{"formula": "the reaction SiH4* → SiH3* + H* on Si-terminated tetragonal MoSi2(112) precovered with 1.8 C6H6 per nm²", "case": "1.65 nm² cell", "xc": "RPBE//rev-vdW-DF2", "remark": "an adsorbed state may be short-lived", "reverse activation barrier from the separately adsorbed products [eV]": 1.15}
{"formula": "silyl-transfer reaction Rh(CH2CHCH2)3 + Si2Cl6 → Rh(CH2CHCH2)2(SiCl3) + SiCl3CH2CHCH2 in the gas phase", "xc": "transition-state theory with Eckart tunneling on PBE0-D3(BJ)//ωB97X-D3(BJ)", "remark": "not checked against measurements; part of the path wasn't followed, so the barrier may be higher", "log10 of the rate constant in cm³ molecule⁻¹ s⁻¹ (100 °C, high-pressure limit)": -33.1, "log10 of the rate constant in cm³ molecule⁻¹ s⁻¹ (200 °C, high-pressure limit)": -29.6, "log10 of the rate constant in cm³ molecule⁻¹ s⁻¹ (300 °C, high-pressure limit)": -27.3, "log10 of the rate constant in cm³ molecule⁻¹ s⁻¹ (400 °C, high-pressure limit)": -25.6}
{"formula": "wurtzite aluminum nitride", "case": "(Ca(Al)–Vac(N)) defect complex, net spin 0 μB at charge 0 and 1 μB at charge -1", "xc": "HISS", "remark": "such values missed their lab check", "emission width at 0 K (hole capture at charge -1) [eV]": 0.55}
{"formula": "α-Ga2O3 (R-3c) with Cl/(Cl+O) = 2.08% (1.3×10²¹ cm⁻³)", "case": "periodic array of neutral dopants, at the undoped r2SCAN lattice, no spin-orbit coupling", "xc": "TASK on r2SCAN geometries", "remark": "not checked against measurements", "dopant scattering potential for electrons (rms matrix element times cell volume, between states 0.70 Å⁻¹ apart and 1.31 eV from the band edge) [eV Å³]": 2}
{"formula": "amorphous ternary oxide containing indium and zinc in a mole ratio of 2 to 1", "case": "O atom (bonded to 3 In and 1 Zn; 3.40 Å from the defect) at interstitial H (charge -1; as H on metal; nearest metals Zn at 2.0 Å, In at 2.0 Å, Zn at 2.0 Å, Zn at 2.3 Å and Zn at 3.1 Å)", "xc": "HSE06 on r2SCAN geometries", "remark": "such values missed their lab check; a learned potential made the glass; it may ionize in a larger cell; usually not the lowest form at this charge", "quadrupole coupling C_Q of ¹⁷O [MHz]": 3.89}
{"formula": "a-HfO2 surface at a coverage of 6.7 OH/nm²", "case": "band of the bend of OH bonded to two Hf (mixed with the symmetric Hf-O stretch of OH bonded to two Hf; the 7th highest in wavenumber of 7 such; one mode per cell) at the reacting site after the step O-HfCl3* + H2O → O-HfCl2(OH)* + HCl (earlier: HfCl4 binds at O-H and loses Cl as HCl), 1.2 nm² cell", "xc": "r2SCAN+rVV10", "remark": "not checked against measurements; one small patch, and a learned potential made the glass; the product may have lower forms", "infrared intensity (per cell, field normal to the surface) [km/mol]": 0.5}
{"formula": "hafnium diboride", "sg": "P6/mmm", "case": "diffusion of interstitial cobalt", "xc": "r2SCAN", "remark": "not checked against measurements", "migration barrier (within the (001) plane) [eV]": 1.79, "migration barrier (in all three dimensions) [eV]": 2.22, "energy of the true interstitial above the lowest form, where it takes a host atom's site [eV]": 1.39, "migration barrier as a true interstitial, never resting on a host atom's site [eV]": 0.40}
{"formula": "Pd substituting for W in amorphous Ni55W45", "case": "mean over sites", "xc": "PBEsol on r2SCAN geometries", "remark": "the same calculation in r2SCAN missed its lab check; a learned potential made the glass; only 1 site gave a value; sites were chosen for an easy hop of the host's atom", "activation energy of the vacancy hop relative to W's own (barrier difference less binding) [eV]": -0.61}
{"formula": "H diffusion along the coincidence interface of Rh(111) with N-terminated wurtzite AlN(000-1)", "case": "matched at 4:3 surface cells, rotated by 30°, AlN strained by -0.1% and -0.1%", "xc": "PBEsol", "remark": "the same calculation in r2SCAN missed its lab check; an idealized interface", "energy of the substitutional H above the most stable state of H there [eV]": 0.21, "energy of the interstitial H above the most stable state of H there [eV]": 0.00}
{"formula": "amorphous form of Ga2O3", "case": "O atom (bonded to 3 Ga; 3.50 Å from the defect) at an O vacancy (charge +2; the missing O was bonded to 3 Ga; nearest metals Ga at 1.8 Å, Ga at 2.1 Å, Ga at 2.4 Å, Ga at 2.8 Å and Ga at 3.3 Å)", "xc": "LAK on r2SCAN geometries", "remark": "such values missed their lab check; a learned potential made the glass; the structure isn't a minimum in HSE06; includes a lasting rearrangement of the glass", "quadrupole coupling C_Q of ¹⁷O [MHz]": 5.55}
{"formula": "short-circuited Ir/o-Hf0.5Zr0.5O2/Ir heterostructure (polar Pca2_1 phase, all layers (111)-oriented)", "case": "6 cation planes thick, ordered alloy, fcc Ir strained to fit the film, abrupt single-domain model, polarization counted from cubic fluorite, with 1/2 O removed and 1/2 F added for each outermost cation at its top interface, polarized toward the top interface", "xc": "PBEsol on r2SCAN+rVV10 geometries", "remark": "not checked against measurements", "out-of-plane electric field in the film (negative if it opposes the polarization) [MV/cm]": -0.2}
{"formula": "the reaction SiH3Cl* → SiH2Cl* + H* on Co/Si-terminated CoSi(100) precovered with 3.2 Me-amd per nm²", "case": "1.56 nm² cell, Me-amd: N,N'-dimethylacetamidinate", "xc": "r2SCAN+rVV10//rev-vdW-DF2", "remark": "not checked against measurements; the surface itself rearranges; the layer rearranges into a higher form than its reference, and a lower one may exist; it may split as it lands; the layer rearranges into a lower form than its reference; the layer has a lower arrangement that the search missed; the slab's lower magnetic state isn't used", "reaction energy (each species adsorbed separately) [eV]": -0.65}
{"formula": "α-cristobalite SiO2(101) with 4.9 single silanols per nm²", "case": "reaction O-Si(OEt)3* + N2H4 → O-Si(OEt)2(NHNH2)* + EtOH (co-reactant's ligand exchange; following O-H* + Si(OEt)4 → O-Si(OEt)3* + EtOH; the grafted Si is bonded to one O of the surface), 1.63 nm² cell", "xc": "transition-state theory on RPBE//r2SCAN+rVV10", "remark": "r2SCAN+rVV10 missed its lab check on barriers; a higher saddle may lie on the way", "log10 of the rate constant of crossing the barrier in s⁻¹ (from the adsorbed state, 300 °C)": -0.4, "log10 of the rate constant of crossing the barrier in s⁻¹ (from the adsorbed state, 400 °C)": 1.3}
{"formula": "MoI4 + CH3OH → Mo(CH3O)I3 + HI (gas-phase protonolysis)", "xc": "PW6B95-D3(BJ)//ωB97X-D3(BJ)", "remark": "the same calculation in ωB97M-V missed its lab check on transition metals' reaction enthalpies", "reaction enthalpy at 298 K [kJ/mol]": 31.6}
{"formula": "O_i near the SiO2/Al0.25Ga0.75N interface, both polar faces of Al0.25Ga0.75N", "case": "5.1 Å into the Al0.25Ga0.75N from interface 2, the N face, (000-1), of Al0.25Ga0.75N against SiO2, bonded to 2 Al + 2 Ga at charge +2, bonded to 3 Al at charge -2", "xc": "r2SCAN", "remark": "one site in one model; not converged with the cell's size; the same calculation in HSE06 missed its lab check", "effective correlation energy U (charge -1) [eV]": -0.82}
{"formula": "zinc telluride", "sg": "F-43m", "case": "cleavage on the (100) plane, cut between atomic planes 1.53 Å apart, with Zn outermost on one side and Te on the other", "xc": "r2SCAN", "remark": "not checked against measurements", "peak traction (in rigid separation) [GPa]": 16.1, "opening at the peak traction [Å]": 0.97}